{"compound": "SiGe", "space_group": "P4322", "method": "GFN1-xTB (tight binding)", "mean atomic volume [Å^3/atom]": 23.1}
{"compound": "rhombohedral HgGa4P4Se", "space_group": "R3m", "system": "(0001) in-plane biaxial strain of +0.75%", "method": "PBEsol", "minimum optical phonon frequency ω_min at the Γ point (imaginary modes negative) [cm⁻¹]": 23.70}
{"compound": "tetragonal NbVO5", "space_group": "P4/nmm", "method": "CHGNet 0.3.0 (machine-learned potential)", "bulk modulus B [GPa]": 63}
{"compound": "orthorhombic Sr3PbO4", "space_group": "Amm2", "system": "(100) in-plane biaxial strain of +3%", "method": "r2SCAN", "mean atomic volume [Å^3/atom]": 18.2}
{"compound": "tetragonal MgScNO", "space_group": "P4/mmm", "system": "-1.2% [001] uniaxial strain", "method": "SCAN", "calculated smallest direct gap [eV]": 1.264}
{"compound": "orthorhombic HgBe3S2Se2", "space_group": "Pmm2", "system": "(001) in-plane biaxial strain of +0.8%", "method": "LAK", "mean atomic volume [Å^3/atom]": 19.0}
{"compound": "trigonal Lu3YO6", "space_group": "P3m1", "method": "PBEsol", "remark": "doubtful", "average lattice thermal conductivity at room temperature [W/(m·K)]": 3.368, "lattice thermal conductivity κ⊥ (normal to c) at room temperature [W/(m·K)]": 3.613, "lattice thermal conductivity parallel to c (300 K) [W/(m·K)]": 2.877, "orientation-averaged phonon thermal conductivity at room temperature for isotopically pure material [W/(m·K)]": 3.369}
{"compound": "Nb10SnPb", "space_group": "C2/m", "system": "-1.5% uniaxial strain along [100]", "method": "HSEsol", "N(E) within ~0.4 eV of EF [states/eV per atom]": 0.619, "strain-induced change in total energy [meV/atom]": 1.907, "σ (uniaxial, tension positive) [GPa]": -2.128}